Calculated properties

formula  space group  functional  computed smallest direct gap [eV]  computed band gap with SOC [eV]  computed direct band gap with SOC [eV]
Na<sub>5</sub>AuCl<sub>4</sub>  I4/mmm, no. 139  DFT-HSE06  3.32  2.23  2.95